Calculated properties

| Formula | Space group | Method | Remark | Formation energy [eV atom⁻¹] |
|---|---|---|---|---|
| ordered La2Ni3PtSi0.5Ge3.5 | No. 121 | SevenNet-0 (machine-learned potential) | - | -0.80 |
| HgBiAs | R3m | PET-OMAD-S (machine-learned potential) | - | 0.07 |
| HfZrVS6 | No. 149 | rVV10 | - | -1.40 |
| AuAgCuIn3 | C2/m | GAM | doubtful: it includes the strain energy of another functional's geometry | 0.04 |
| Fe2Co5Ni3 | P3m1 | rMS-RPBEl | doubtful: it includes the strain energy of another functional's geometry | 0.04 |
| Y2SiSe | No. 141 | LDA | doubtful: it includes the strain energy of another functional's geometry | -1.39 |
| Al2Ga4NP3As2 | No. 6 | r²SCAN | - | -0.49 |
| BaIr | No. 194 | HSE06 | doubtful: it includes the strain energy of another functional's geometry | -0.20 |
| BaRuZnP | No. 129 | HSE06 | doubtful: it includes the strain energy of another functional's geometry | -0.72 |
| KTcO3 | No. 11 | SevenNet-l3i5 (machine-learned potential) | - | -1.57 |
| Pd2NiF8 | C2/m | SOGGA | not the ground state; doubtful: it includes the strain energy of another functional's geometry | -1.29 |
| MgSi2O5 | Cmcm | SevenNet-l3i5+D3(BJ) (machine-learned potential) | - | -2.65 |